polar orthorhombic hafnia [Pca21], (V_{O}–V_{Hf}) defect complex, charge -3, spin 1/2, on the O site with 3 Hf at a mean 2.10 Å, about C1 symmetry, nucleus: Hf with 6 O at 2.01 to 2.24 Å, 3.5 Å from the atom with the most spin
functional: HSE06 hybrid DFT
remark: hardly checked against measurements for such a metal; the electron may be partly the host's own; the orbital term is left out, and may be large; the isotropic part lacks core polarization
principal ¹⁷⁷Hf hyperfine value (smallest in size): 135 MHz
principal ¹⁷⁷Hf hyperfine value (middle in size): 141 MHz
principal ¹⁷⁷Hf hyperfine value (largest in size): 176 MHz